DFT results

Hf2Zr3N4 [#12], (010)-oriented surface by RPBE => non-dissociative CO adsorption energy with the RPBE functional -2.93 eV
HfNbC2 [#12], (31-1)-oriented surface by RPBE => non-dissociative CO adsorption energy with the RPBE functional -0.49 eV
Hf2Nb2C3 [#12], (31-1)-oriented surface by RPBE => non-dissociative CO adsorption energy with the RPBE functional -1.85 eV
InHf4N3 [#194], (0001)-oriented surface by RPBE => non-dissociative CO adsorption energy with the RPBE functional -2.22 eV
Hf3Al3C5 [#194], (0001)-oriented surface by RPBE => non-dissociative CO adsorption energy with the RPBE functional -1.46 eV